First-principles data

## Na2SrCdCl6 (space group Fm-3m, cubic)
LC-ωPBE results
theoretical VBM–CBM gap: 10.15 eV

## SnAs2Se4 (space group R-3m)
GW (G0W0@r2SCAN) results
theoretical VBM–CBM gap: 0.58 eV

## La2NSeF (space group C2/m)
HSE12 results
theoretical VBM–CBM gap: 3.34 eV

## HfSeTe (space group P3m1, trigonal)
r²SCAN results
remark: doubtful: the gap is so narrow that the bands may be crossed or inverted
theoretical VBM–CBM gap: 0.07 eV